First-principles data

MnFe2Pd4Ni5 in Pmm2
functional: rev-vdW-DF2
DOS near E_F (about ±0.4 eV): 0.882 states/eV per atom
spin polarization near the Fermi level: -42.32 %
maximum site-projected spin moment: 3.461 μ_B

Fe7Co4Ni3 in P4/mmm
functional: PBEsol
DOS near E_F (about ±0.4 eV): 1.055 states/eV per atom
spin polarization near the Fermi level: -68.14 %
maximum site-projected spin moment: 2.720 μ_B